DFT results

[r²SCAN on HSE06 geometries] AlN (aluminum nitride), hydrogen at an interstitial site (H_i), charge 0, spin 1/2, about C3v symmetry, nucleus: Al with 4 N at 1.89 to 1.92 Å and 1 H at 1.97 Å, 1.97 Å from the atom with the most spin, mean of 3 alike (remark: this charge is never the stable one): ²⁷Al quadrupolar coupling constant = 2.53 MHz, ∫(ρ↑ − ρ↓) dV over the atom's Voronoi cell = 0.003 electrons
[DD-PBE0 on HSE06 geometries] α-Al2O3 in R-3c, Ge on Al's site, charge 0, spin 1/2, about C3 symmetry, nucleus: Al with 6 O at 1.85 to 1.97 Å, 3.59 Å from the atom with the most spin, mean of 3 alike (remark: this charge is never the stable one): ²⁷Al quadrupolar coupling constant = 2.31 MHz, ∫(ρ↑ − ρ↓) dV over the atom's Voronoi cell = 0.002 electrons
[r²SCAN on HSE06 geometries] rutile titanium dioxide, aluminum on the titanium site (Al_Ti), charge 0, spin 1/2, about C1 symmetry, nucleus: Al with 6 O at 1.87 to 1.95 Å, part of the defect, 1.95 Å from the atom with the most spin: ²⁷Al quadrupolar coupling constant = -2.58 MHz, ∫(ρ↑ − ρ↓) dV over the atom's Voronoi cell = -0.007 electrons
[PBEsol on HSE06 geometries] rutile germanium dioxide, aluminum on the germanium site (Al_Ge), charge 0, spin 1/2, about Cs symmetry, nucleus: Al with 6 O at 1.83 to 1.97 Å, part of the defect, 1.97 Å from the atom with the most spin: ²⁷Al quadrupolar coupling constant = -4.23 MHz, ∫(ρ↑ − ρ↓) dV over the atom's Voronoi cell = -0.004 electrons